Calculated properties

According to QSGW with the vertex, S1 Se1 Zn2 in P-4m2, No. 115 has a bandgap Eg (QSGW + vertex) of 3.34 eV and an Eg^dir (QSGW + vertex) of 3.34 eV.

According to QSGW with the vertex, MgSc2Te4 in Fd-3m has a bandgap Eg (QSGW + vertex) of 1.56 eV and an Eg^dir (QSGW + vertex) of 1.56 eV.